- ordered GaTe₀.₅Se₀.₅ (space group R3m), -2% isotropic strain within the (0001) plane: PBE+D3(BJ) (remark: without LO-TO splitting) ω_max(Γ) 295 cm-1
- GaAlPSb (space group Pmm2), -1% biaxial strain in the (010) plane: PET-OMat-S+D3(BJ) (machine-learned potential) volume 24.0 A^3/atom
- rock-salt YAs, lattice parameters set to YP values: DFT-LDA electronic DOS in a window of about ±0.2 eV centered on the Fermi energy 0.122 states/eV per atom
- SrCu₂O₂ (space group I4₁/amd), -1% isotropic strain within the (110) plane: rigid-ion Morse (force field) (remark: doubtful: it relaxed to a cell whose proportions differ from the given one's by over 8%) volume 13.6 A^3/atom
- ordered Ga₀.₂₅Al₀.₇₅As (space group Amm2), +1.2% isotropic strain within the (100) plane: DFT (PBEsol) minimum optical phonon frequency ω_min at the Γ point (imaginary modes negative) 63.69 cm-1
- ordered In₀.₅Ga₁.₅BN₃ (space group P3m1): HSE06@PBE calculated band gap Eg 1.90 eV
- CaCo₂PAs (space group I4mm): TPSS electronic DOS in a window of about ±0.2 eV centered on the Fermi energy 0.512 states/eV per atom, spin polarization near the Fermi level 29.01 %, maximum site-projected spin moment 0.580 Bohr magnetons
- CdPbAs₂ (space group P-4m2), at 2 GPa: DFT (PBE) volume 29.8 A^3/atom